We ran HSE06+D3(BJ) on Hf1 S6 Sn1 Ti1 (Cm, #8) (remark: doubtful: it includes the strain energy of another functional's geometry) and found that its energy of mixing from HfSn2S6 and HfTi2S6 in the C2/m structure is 20.46 meV/atom.